r2SCAN with spin–orbit coupling run on BaAg2Hg2O4 in P4/nbm finished: intrinsic thermopower at 900 K = -563 μV/K
r2SCAN run on silver zinc gallium selenide (AgZn2GaSe4) in Pm, #6 (remark: without LO-TO splitting) finished: highest phonon wavenumber at q = 0 (without LO–TO splitting) = 275 cm^-1